At the r2SCAN level, ZnGaSn2 [R3m, #160] shows a Zn 3d electron count per atom (filled states) of 10, a zinc 3d band centre (filled states only, Fermi level at zero) of -7.72 eV, a Ga 4s electron count per atom (filled states) of 1.3, a gallium 4s band centre (filled states only, Fermi level at zero) of -5.95 eV, a Ga 4p electron count per atom (filled states) of 2.0 and a gallium 4p band centre (filled states only, Fermi level at zero) of -3.99 eV.
According to r2SCAN, Fr2ScInF6 [Fm-3m] has a F 2p electron count per atom (filled states) of 5.7 and a centroid of the occupied F 2p PDOS (E_VBM = 0) of -3.64 eV.
According to r2SCAN, Ti3Ta3Pt2 [R32] has a Ti 3d electron count per atom (filled states) of 2.9, a titanium 3d band centre (filled states only, Fermi level at zero) of -1.59 eV, a Ta 5d electron count per atom (filled states) of 4.1, a tantalum 5d band centre (filled states only, Fermi level at zero) of -2.12 eV, a Pt 5d electron count per atom (filled states) of 8.7 and a platinum 5d band centre (filled states only, Fermi level at zero) of -4.39 eV.
At the r2SCAN+rVV10 level, NaCl5 [Cm, #8] shows a Cl 3p electron count per atom (filled states) of 5.1 and a centroid of the occupied Cl 3p PDOS (E_VBM = 0) of -2.31 eV.
At the r2SCAN+rVV10 level, La6MnTe2 [P-62m, #189] shows a La 5d electron count per atom (filled states) of 2.4, a lanthanum 5d band centre (filled states only, Fermi level at zero) of -1.45 eV, a La 4f electron count per atom (filled states) of 0.1, a lanthanum 4f band centre (filled states only, Fermi level at zero) of -1.19 eV, a Mn 3d electron count per atom (filled states) of 5.4 and a manganese 3d band centre (filled states only, Fermi level at zero) of -3.20 eV.
According to r2SCAN+rVV10, Y3InTe [P21/m, #11] has an Y 4d electron count per atom (filled states) of 2.1, an yttrium 4d band centre (filled states only, Fermi level at zero) of -1.86 eV, an In 5s electron count per atom (filled states) of 1.2, an indium 5s band centre (filled states only, Fermi level at zero) of -5.60 eV, an In 5p electron count per atom (filled states) of 2.6 and an indium 5p band centre (filled states only, Fermi level at zero) of -1.48 eV.
According to r2SCAN, Y3Ir2In [P4/mmm, #123] has an Y 4d electron count per atom (filled states) of 2.1, an yttrium 4d band centre (filled states only, Fermi level at zero) of -2.75 eV, an Ir 5d electron count per atom (filled states) of 8.1, an iridium 5d band centre (filled states only, Fermi level at zero) of -2.75 eV, an In 5s electron count per atom (filled states) of 1.2 and an indium 5s band centre (filled states only, Fermi level at zero) of -5.61 eV.
According to r2SCAN, Ca(BF4)F [C2/c] has a B 2p electron count per atom (filled states) of 0.8, a centroid of the occupied B 2p PDOS (E_VBM = 0) of -5.46 eV, a F 2p electron count per atom (filled states) of 5.6 and a centroid of the occupied F 2p PDOS (E_VBM = 0) of -2.58 eV.
According to r2SCAN, CaAu3Ga3 [P21/m, #11] has an Au 5d electron count per atom (filled states) of 9.6, a gold 5d band centre (filled states only, Fermi level at zero) of -5.02 eV, a Ga 4s electron count per atom (filled states) of 1.4, a gallium 4s band centre (filled states only, Fermi level at zero) of -6.23 eV, a Ga 4p electron count per atom (filled states) of 2.3 and a gallium 4p band centre (filled states only, Fermi level at zero) of -3.59 eV.
At the r2SCAN+rVV10 level, CsRbCdCl4 [I4mm, #107] shows a Cs 5p electron count per atom (filled states) of 6.0, a centroid of the occupied Cs 5p PDOS (E_VBM = 0) of -5.98 eV, a Rb 4p electron count per atom (filled states) of 6.0, a centroid of the occupied Rb 4p PDOS (E_VBM = 0) of -8.76 eV, a Cd 4d electron count per atom (filled states) of 10 and a centroid of the occupied Cd 4d PDOS (E_VBM = 0) of -6.52 eV.
At the r2SCAN+U+rVV10 level, NaV3Cl8 [R-3m] shows a V 3d electron count per atom (filled states) of 3.5, a vanadium 3d band centre (filled states only, Fermi level at zero) of -1.67 eV, a Cl 3p electron count per atom (filled states) of 5.5 and a chlorine 3p band centre (filled states only, Fermi level at zero) of -3.80 eV.
At the r2SCAN level, Ca2V2O7 [C2/m] shows a V 3d electron count per atom (filled states) of 2.9, a centroid of the occupied V 3d PDOS (E_VBM = 0) of -2.85 eV, an O 2p electron count per atom (filled states) of 4.9 and a centroid of the occupied O 2p PDOS (E_VBM = 0) of -1.74 eV.
At the r2SCAN level, TiCoIn [P-62m] shows an In 5p electron count per atom (filled states) of 2.6 and an indium 5p band centre (filled states only, Fermi level at zero) of -2.93 eV.
According to r2SCAN, Sr2YF8 [P-1, #2] has an Y 4d electron count per atom (filled states) of 0.9, a centroid of the occupied Y 4d PDOS (E_VBM = 0) of -2.44 eV, a F 2p electron count per atom (filled states) of 5.6 and a centroid of the occupied F 2p PDOS (E_VBM = 0) of -1.66 eV.
According to r2SCAN, URh2Ge2 [P4/nmm] has a U 6d electron count per atom (filled states) of 2.5, a uranium 6d band centre (filled states only, Fermi level at zero) of -3.12 eV, a U 5f electron count per atom (filled states) of 3.0, a uranium 5f band centre (filled states only, Fermi level at zero) of -0.66 eV, a Rh 4d electron count per atom (filled states) of 8.3 and a rhodium 4d band centre (filled states only, Fermi level at zero) of -3.06 eV.
At the r2SCAN level, Rb2TlIrO4 [I-4m2] shows an Ir 5d electron count per atom (filled states) of 6.4, a centroid of the occupied Ir 5d PDOS (E_VBM = 0) of -4.19 eV, an O 2p electron count per atom (filled states) of 4.9 and a centroid of the occupied O 2p PDOS (E_VBM = 0) of -3.00 eV.
According to r2SCAN, PtSbSe [P3m1, #156] has a Se 4p electron count per atom (filled states) of 4.4 and a selenium 4p band centre (filled states only, Fermi level at zero) of -3.32 eV.
At the r2SCAN level, Sc3Pt2 [R-3, #148] shows a Sc 3d electron count per atom (filled states) of 1.8, a scandium 3d band centre (filled states only, Fermi level at zero) of -2.34 eV, a Pt 5d electron count per atom (filled states) of 9.0 and a platinum 5d band centre (filled states only, Fermi level at zero) of -3.91 eV.
At the r2SCAN level, Gd(CN2)Cl [P21/m, #11] shows a Gd 5d electron count per atom (filled states) of 1.3, a centroid of the occupied Gd 5d PDOS (E_VBM = 0) of -3.44 eV, a Gd 4f electron count per atom (filled states) of 7.1, a centroid of the occupied Gd 4f PDOS (E_VBM = 0) of -3.82 eV, a C 2p electron count per atom (filled states) of 1.9 and a centroid of the occupied C 2p PDOS (E_VBM = 0) of -4.75 eV.
According to r2SCAN+U, Gd2MnCrO6 [P21/c, #14] has a Gd 5d electron count per atom (filled states) of 1.2, a centroid of the occupied Gd 5d PDOS (E_VBM = 0) of -4.14 eV, a Gd 4f electron count per atom (filled states) of 7.1, a centroid of the occupied Gd 4f PDOS (E_VBM = 0) of -3.70 eV, a Cr 3d electron count per atom (filled states) of 4.1 and a centroid of the occupied Cr 3d PDOS (E_VBM = 0) of -2.69 eV.
According to r2SCAN+U, Tl3Cu2PdF9 [C2, #5] has a Pd 4d electron count per atom (filled states) of 8.3, a centroid of the occupied Pd 4d PDOS (E_VBM = 0) of -1.83 eV, a F 2p electron count per atom (filled states) of 5.7 and a centroid of the occupied F 2p PDOS (E_VBM = 0) of -3.57 eV.
According to r2SCAN, LaIn2Al [P4/mmm, #123] has a La 5d electron count per atom (filled states) of 2.6, a lanthanum 5d band centre (filled states only, Fermi level at zero) of -2.10 eV, a La 4f electron count per atom (filled states) of 0.1, a lanthanum 4f band centre (filled states only, Fermi level at zero) of -1.19 eV, an In 5s electron count per atom (filled states) of 1.1 and an indium 5s band centre (filled states only, Fermi level at zero) of -5.24 eV.
According to r2SCAN+rVV10, C4H5AgN4O3 [P21, #4] has a N 2p electron count per atom (filled states) of 3.2, a centroid of the occupied N 2p PDOS (E_VBM = 0) of -5.84 eV, a H 1s electron count per atom (filled states) of 0.6 and a centroid of the occupied H 1s PDOS (E_VBM = 0) of -6.91 eV.
According to r2SCAN, ScMnNiP2 [I-4m2, #119] has a P 3p electron count per atom (filled states) of 3.8 and a phosphorus 3p band centre (filled states only, Fermi level at zero) of -5.39 eV.